hydroxylated α-Al2O3(0001), with 15.3 bridging OH per nm², surface O atom (bonded to H and Al, and to B of the adsorbate; donating 2 H bonds to O; 0.3 Å above the adsorbate-free surface's top heavy atom) beside intact adsorbed BMe3, coverage 0.73 per nm²
functional: HSE06 ΔSCF on r2SCAN+rVV10 geometries
remark: its lab check passed, but had no case like this
core-level O 1s binding energy (from the vacuum level of the adsorbate-free surface, calibrated to one measured line): 536.04 eV
core-level O 1s binding-energy shift (relative to the substrate's own line): 1.88 eV

(101) surface of α-cristobalite SiO$_{2}$ with a single-silanol density of 4.9 nm⁻², surface O atom (bonded to Si, and to Mo of the adsorbate; 0.4 Å below the adsorbate-free surface's top heavy atom) beside the adsorbed product of the step O-MoCl4* + AlHMe2 → O-MoHCl3* + AlMe2Cl (earlier: MoCl5 binds at O-H and loses Cl as HCl), surface concentration Γ = 0.61 nm⁻²
functional: PBEsol ΔSCF on r2SCAN+rVV10 geometries
remark: its lab check passed, but had no case like this; the product may have lower forms
core-level O 1s binding energy (from the vacuum level of the adsorbate-free surface, calibrated to one measured line): 538.57 eV
core-level O 1s binding-energy shift (relative to the substrate's own line): 0.63 eV

HfO$_{2}$($\bar{1}$11) (monoclinic, hydroxylated, 2.3 terminal OH nm⁻² + 2.3 bridging OH nm⁻²), surface O atom (bonded to 2 Hf, and to Hf of the adsorbate; 0.6 Å below the adsorbate-free surface's top heavy atom) beside the adsorbed product of the step O-H* + HfBr4 → O-HfBr3* + HBr, surface concentration Γ = 0.76 nm⁻²
functional: PBEsol ΔSCF on r2SCAN+rVV10 geometries
remark: its lab check passed, but had no case like this; the product may have lower forms
core-level O 1s binding energy (from the vacuum level of the adsorbate-free surface, calibrated to one measured line): 535.20 eV
core-level O 1s binding-energy shift (relative to the substrate's own line): -0.15 eV